DFT results

## gas-phase dissociative ionization e⁻ + GaMe(tBu) → GaMe⁺ + tBu + 2 e⁻
PBE0-D3(BJ)//ωB97X-D3(BJ) results
remark: not checked against measurements
thermochemical threshold at 0 K: 8.65 eV

## reaction Zr(OH)<sub>2</sub>(g) + e⁻ → Zr(OH)(g) + OH⁺(g) + 2e⁻
ωB97M-V//ωB97X-D3(BJ) results
remark: not checked against measurements; a ground state's spin is unsure
thermochemical threshold at 0 K: 18.30 eV

## gas-phase dissociative ionization e⁻ + MoCl4(PMe3) → MoCl3(PMe3)⁺ + Cl + 2 e⁻
ωB97M-V//ωB97X-D3(BJ) results
remark: not checked against measurements
thermochemical threshold at 0 K: 9.95 eV

## dissociative electron attachment to gas-phase WOS<sub>2</sub> yielding S⁻ and WOS
CCSD(T)//ωB97X-D3(BJ) results
remark: not checked against measurements; some of this molecule's thresholds have a large triples correction; a ground state's spin is unsure
thermochemical threshold at 0 K: 2.66 eV

## H⁻ formation from gaseous CH<sub>2</sub>FCH=CH<sub>2</sub> by electron-induced ion-pair dissociation, leaving CHFCHCH<sub>2</sub>⁺, parent molecule: 3-fluoropropene
B2GP-PLYP-D3(BJ)//ωB97X-D3(BJ) results
remark: not checked against measurements
thermochemical threshold at 0 K: 10.76 eV

## gas-phase dissociative ionization e⁻ + ZnH(NHtBu) → ZnH⁺ + NHtBu + 2 e⁻
ωB97M-V//ωB97X-D3(BJ) results
remark: not checked against measurements
thermochemical threshold at 0 K: 11.18 eV

## reaction GeBr<sub>2</sub>I<sub>2</sub>(g) + e⁻ → GeBr<sub>2</sub>I⁺(g) + I⁻(g) + e⁻
r²SCAN-D4//ωB97X-D3(BJ) results
remark: not checked against measurements
thermochemical threshold at 0 K: 7.26 eV

## gas-phase dissociative electron attachment e⁻ + Ga(acac) → Ga + acac⁻, acac: acetylacetonato
ωB97M-V//ωB97X-D3(BJ) results
remark: not checked against measurements
thermochemical threshold at 0 K: 1.57 eV

## dissociative attachment of a free electron to SiHFCl<sub>2</sub> (gas phase, products SiHFCl⁻ and Cl)
PBE0-D3(BJ)//ωB97X-D3(BJ) results
remark: not checked against measurements
thermochemical threshold at 0 K: 2.81 eV

## Br⁺ fragment ion production via e⁻ + RuBr<sub>2</sub>(CO)<sub>2</sub> → RuBr(CO)<sub>2</sub> + Br⁺ + 2e⁻ in the gas phase
ωB97M-V//ωB97X-D3(BJ) results
remark: not checked against measurements
thermochemical threshold at 0 K: 14.03 eV

## gas-phase dissociative ionization e⁻ + InMe2I → InMeI⁺ + CH3 + 2 e⁻
r²SCAN-D4//ωB97X-D3(BJ) results
remark: not checked against measurements
thermochemical threshold at 0 K: 9.09 eV

## the gas-phase dissociative electron attachment e⁻ + CF3OCH3 → CF3O⁻ + CH3, parent molecule: methyl trifluoromethyl ether
ωB97M-V//ωB97X-D3(BJ) results
remark: not checked against measurements
thermochemical threshold at 0 K: -0.34 eV

## gas-phase dissociative electron attachment e⁻ + MoCp2(OH) → MoCp(OH)⁻ + Cp
ωB97M-V//ωB97X-D3(BJ) results
remark: not checked against measurements
thermochemical threshold at 0 K: 2.90 eV

## dissociative electron attachment to gas-phase BCl(OH<sub>2</sub>) yielding Cl⁻ and B(OH<sub>2</sub>)
PBE0-D3(BJ)//ωB97X-D3(BJ) results
remark: not checked against measurements
thermochemical threshold at 0 K: 1.51 eV

## dissociative electron attachment to gas-phase TaCl<sub>2</sub>Br<sub>2</sub> yielding Cl⁻ and TaClBr<sub>2</sub>
CCSD(T)//ωB97X-D3(BJ) results
remark: not checked against measurements; a ground state's spin is unsure
thermochemical threshold at 0 K: 0.89 eV

## gas-phase dissociative electron attachment e⁻ + TiMe3 → TiMe2⁻ + CH3
PBE0-D3(BJ)//ωB97X-D3(BJ) results
remark: not checked against measurements
thermochemical threshold at 0 K: 2.21 eV